{"formula": "trigonal Hf2SnSSe5", "sg": "P3m1", "case": "Al-for-Sn substitution (AlSn), site fraction 1/4", "xc": "r²SCAN+rVV10", "remark": "doubtful: it includes the strain energy of another functional's geometry", "substitution energy [eV]": -0.46}
{"formula": "monoclinic HgWO4", "sg": "C2/c", "case": "F-for-O substitution (FO) (4-fold site), site fraction 1/16", "xc": "r2SCAN", "cell parameter a [Å]": 12.05, "b lattice parameter [Å]": 6.193, "c-axis lattice parameter [Å]": 5.082, "average bond length at the dopant site (4 nearest neighbors) [Å]": 2.304, "relative change in volume per atom [%]": 3.624}